At the HSEsol level, orthorhombic Au2As (space group No. 71) shows a density of states within about 0.2 eV of the Fermi level of 0.270 states/eV per atom and a mean Fermi velocity of 9.787 10⁵ m/s. At the MS-B86bl level, CaZr2Pt2 (space group I4/mmm) shows a density of states within about 0.2 eV of the Fermi level of 0.477 states/eV per atom. At the PBEsol level, TiTaWAl (space group F-43m) shows a formation energy of -0.2 eV/atom. At the r2SCAN level, Cd2ZnSe2Te (space group P3m1) shows a lattice constant a of 4.334 Å, a lattice constant c of 10.60 Å, a density of 5.544 g/cm³ and a mean distance to the nearest neighbour of 2.587 Å. At the HSE06 level, cubic SrYAl4 (space group No. 216) (biaxial ε_∥ = -0.5%, (110) plane) (remark: without LO-TO splitting) shows a highest zone-center phonon frequency of 349 cm-1. At the r2SCAN+D3(BJ) level, trigonal IrSF (space group No. 156) (under an applied pressure of 2 GPa) shows a lowest optical phonon at the zone centre (negative if imaginary) of 258.6 cm⁻¹. At the WC level, β-MoB (space group No. 63) (biaxial ε_∥ = +1%, (010) plane) shows a density of states within about 0.2 eV of the Fermi level of 0.456 states/eV per atom and a mean Fermi velocity of 5.712 10⁵ m/s. At the HSE03 level, HfTiC (space group Pmn21) shows a calculated band gap of 0.0 eV.